Calculated properties

At the r2SCAN level, an In atom (bonded to 6 O; 3.96 Å from the defect) at interstitial H (charge -1; as a hydroxyl; nearest metals Zn at 2.5 Å, Ga at 2.5 Å, In at 2.6 Å, In at 2.7 Å and Zn at 3.0 Å) in low-density non-crystalline InGaZnO4 (mass density 5.24 g/cm³) (remark: such values missed their lab check, which had only other elements; a learned potential made the glass; metals trap two of the electrons, and in HSE06 such forms are almost never as stable as charge +1; includes a lasting rearrangement of the glass) shows a quadrupole coupling C_Q of ¹¹⁵In of -235 MHz and a field-gradient asymmetry η of 0.47.